crystal  symmetry  system  method  result
Co$_{2}$NbTi  Pmm2, #25  -  PBE  density of states within about 0.2 eV of the Fermi energy 0.974 states/eV per atom; average band velocity magnitude at E$_{F}$ 2.533 10⁵ m/s
ordered Zr$_{0.5}$Hf$_{0.5}$O$_{2}$  P-4m2, #115  -1% (001) biaxial strain  r2SCAN+rVV10  calculated smallest direct gap 4.922 eV
ZnY6Ag  P-6m2  -  SevenNet-l3i5 (machine-learned potential)  atomic volume 27.4 A^3/atom
Al$_{2}$Sc$_{4}$InYN$_{8}$  Cm, #8  keeping the YInGa$_{4}$Al$_{2}$N$_{8}$ lattice  PBE  calculated smallest direct gap 2.781 eV
InGaSe2  -  sheet  PBE0@PBE  calculated energy band gap 2.91 eV
Si$_{2}$CGe  P3m1, #156  uniaxial strain ∥ [0001]: -3.6%  r2SCAN  density of states within about 0.2 eV of the Fermi energy 0.157 states/eV per atom; average band velocity magnitude at E$_{F}$ 4.151 10⁵ m/s; E$_{strain}$ 20.05 meV per atom; applied uniaxial stress (σ > 0 for tension) -12.00 GPa
CdI2-type iridium ditelluride  -  +1% (0001) biaxial strain  PBE+D3(BJ)  density of states within about 0.2 eV of the Fermi energy 0.584 states/eV per atom; average band velocity magnitude at E$_{F}$ 5.885 10⁵ m/s; E$_{strain}$ 2.453 meV per atom; mean in-plane stress (negative in compression) 1.640 GPa
HfZrS4  P-3m1  -1.5% uniaxial strain along [1-100]  PBEsol  directional harmonic mean hole mass ⟨1/m$_{h}$*⟩⁻¹ 0.609 m₀